intermetallic SrPd₂Ga [P6₃/mmc, No. 194], (101̄0) face, 11.3 Å thick film
functional: HSEsol
work function: 3.4 eV